r²SCAN molecular dynamics gives a struck P lattice atom in InP in F$\bar{4}$3m (4 In nearest neighbours, 144-atom supercell at 0 K, initial velocity ~3° from [$\bar{1}$$\bar{1}$$\bar{1}$] and 3° from the vector to one of those neighbours, aimed to miss the In atom 2.5 Å ahead by 0.1 Å) a maximum PKA displacement at a recoil energy of 6.91 eV of 2.01 Å, a maximum PKA displacement at a recoil energy of 8.29 eV of 2.17 Å, a maximum PKA displacement at a recoil energy of 9.95 eV of 2.34 Å, a maximum PKA displacement at a recoil energy of 11.9 eV of 2.52 Å, a maximum PKA displacement at a recoil energy of 14.3 eV of 2.78 Å and a maximum PKA displacement at a recoil energy of 15.7 eV of 2.93 Å.